C2 Hf3 P2 Zr3 in Cm; r²SCAN+SOC (remark: doubtful: it includes the strain energy of another functional's geometry); energy of mixing from Zr3CP and Hf3CP in the Cmcm structure: 1.688 meV/atom